Computed values

subsurface interstitial O under the N-terminated ε-TaN(10-11) surface, 1.2 O atoms/nm², most stable site 2.15 to 4.3 Å deep / rev-vdW-DF2 / largest displacement of a host atom: 0.11 Å / strain energy of the host lattice: 0.49 eV
chemisorbed H on stepped Ir(211), least strongly bound atom of the H adlayer (15.1 nm⁻², 11 per cell), lowest-energy site, other adatoms remaining on the surface / rev-vdW-DF2 / largest displacement of a host atom (in the cell, from all its H atoms together): 0.08 Å / strain energy of the host lattice (in the cell, from all its H atoms together): 0.23 eV
atomic H on the Al-terminated γ-TiAl(110) surface, indices of the four-atom cell, the most weakly bound atom of an adsorbed layer of 10.2 H atoms/nm² (7 per cell), with the others left on the surface, most stable site / rev-vdW-DF2 / largest displacement of a host atom (in the cell, from all its H atoms together): 0.42 Å / strain energy of the host lattice (in the cell, from all its H atoms together): 0.47 eV
boron interstitial in the subsurface region of W(100), 1.2 B nm⁻², minimum-energy subsurface site no deeper than 2.15 Å / rev-vdW-DF2 (remark: a host atom moved far off its site) / largest displacement of a host atom: 1.49 Å / strain energy of the host lattice: 2.06 eV
nitrogen interstitial in the subsurface region of Rh(100), nitrogen overlayer of 5.2 atoms/nm² (3 per cell), most loosely bound atom at its most stable interstitial site within a depth of 2.15 Å, others left adsorbed / rev-vdW-DF2 / largest displacement of a host atom (in the cell, from all its N atoms together): 0.59 Å / strain energy of the host lattice (in the cell, from all its N atoms together): 1.81 eV
B in a subsurface interstitial site below the Ni-terminated (100) face of Ni<sub>2</sub>Si in the δ phase, b<a<c axes, B at 1.9 atoms per nm², lowest-energy site in the 0–2.15 Å depth range / rev-vdW-DF2 / largest displacement of a host atom: 1.02 Å / strain energy of the host lattice: 0.61 eV
F in-diffusion saddle point for the Si termination of IrSi(011), cell axes b < a < c, 1.3 F per nm², linking the favoured site ≤ 2.15 Å deep and the favoured site 2.15–4.3 Å deep / rev-vdW-DF2 (remark: a whole plane shifted sideways, so it may depend on the slab's size) / largest displacement of a host atom: 0.73 Å / strain energy of the host lattice: 2.87 eV
interstitial N just below the surface of Mo/Si-terminated tetragonal MoSi<sub>2</sub>(110), least strongly bound atom of the N adlayer (5.6 nm⁻², 3 per cell), lowest-energy site at a depth of 2.15 to 4.3 Å, other adatoms remaining on the surface / rev-vdW-DF2 / largest displacement of a host atom (in the cell, from all its N atoms together): 1.13 Å / strain energy of the host lattice (in the cell, from all its N atoms together): 2.71 eV
F/RuAl(110) (Al–Ru-terminated surface), least strongly bound atom of the F adlayer (10.5 nm⁻², 8 per cell), lowest-energy site, other adatoms remaining on the surface / rev-vdW-DF2 (remark: metastable, as a structure with a displaced host atom lies over 1 eV lower) / largest displacement of a host atom (in the cell, from all its F atoms together): 0.34 Å / strain energy of the host lattice (in the cell, from all its F atoms together): 1.47 eV
interstitial boron just below the Ni/Si-terminated (010) surface of NiSi, b<a<c axes, B at 1.7 atoms per nm², lowest-energy site in the 0–2.15 Å depth range / rev-vdW-DF2 (remark: a host atom moved far off its site; metastable, as a structure with a displaced host atom lies over 1 eV lower) / largest displacement of a host atom: 1.40 Å / strain energy of the host lattice: 1.94 eV
fluorine interstitial in the subsurface region of Pd(111), least strongly bound atom of the F adlayer (10.1 nm⁻², 6 per cell), lowest-energy site at a depth of 2.15 to 4.3 Å, other adatoms remaining on the surface / rev-vdW-DF2 (remark: metastable, as a structure with a displaced host atom lies over 1 eV lower) / largest displacement of a host atom (in the cell, from all its F atoms together): 0.91 Å / strain energy of the host lattice (in the cell, from all its F atoms together): 2.55 eV
H/Ti<sub>5</sub>Si<sub>3</sub>(0001) (Si–Ti-terminated surface), least strongly bound atom of the H adlayer (10.4 nm⁻², 5 per cell), lowest-energy site, other adatoms remaining on the surface / rev-vdW-DF2 / largest displacement of a host atom (in the cell, from all its H atoms together): 0.23 Å / strain energy of the host lattice (in the cell, from all its H atoms together): 0.36 eV